First-principles data

monoclinic Pb2 S1 Se2 Sn2 Te1 in Cm, no. 8 (+1% biaxial strain in the (001) plane) was studied in optB86b-vdW, where its calculated band gap equals 0.30 eV.